We ran HSE06 on silicon incorporated on the germanium sublattice (5-fold site) in tetragonal Fe2Ge3 (space group P-4c2) (1 in 24) and found that its computed maximum bandgap in the neighbourhood of the Fermi energy is 0.645 eV and its computed ε(lowest unoccupied) − ε(highest occupied) is 0.645 eV. When hexagonal Zr6GeSb2 (space group P-62m) is calculated with r2SCAN+SOC (remark: doubtful: it includes the strain energy of another functional's geometry), the formation enthalpy is -0.8 eV per atom.